Simulation summary

Formula, Symmetry, System, Theory, Remark, Result
In3Au, -, "slab cut parallel to the (100) plane, about 10 Å thick, with tin in place of the outermost indium", r²SCAN, -, DOS near EF (about ±0.2 eV) 0.443 states/eV per atom
Pt2MnTa, P4/mmm, "Hf_Ta, substituted fraction x = 1/8", r²SCAN, "doubtful: the average over energy may be far from the value at the Fermi level itself, and can even change the other way", DOS near EF (about ±0.4 eV) 0.399 states/eV per atom; spin polarization around the Fermi energy -43.94 %
PdSe2, Pa-3, -, HSE, -, DOS near EF (about ±0.4 eV) 0.431 states/eV per atom
Mo8P5, Pm, "C substituting for P (site 3 of 5), 1 in 10", r²SCAN, -, substitution energy E_sub 2.02 eV
GaCoFe4, P4/mmm, "(1 1 0) slab, t_film = 8.1 Å", HSE12s, "doubtful: the cells may be in different spin or electronic states, so their differences needn't come from the stated change", DOS near EF (about ±0.2 eV) 0.250 states/eV per atom; spin polarization around the Fermi energy 7.14 %; largest atomic spin magnetic moment 3.417 Bohr magnetons
Ti3Te2, I4/mmm, -, vdW-DF-cx, doubtful: it includes the strain energy of another functional's geometry, E_f -0.58 eV per atom
scandium monotelluride, P4/nmm, "(1 1 0) slab, t_film = 8.4 Å", BEEF-vdW, -, calculated E_gap 0.00 eV
AgCaF3, R3c, "neutral Cu_i, 30-atom supercell, referenced to the pure elements", r2SCAN+rVV10, doubtful: it includes the strain energy of another functional's geometry, formation energy E_f 2.35 eV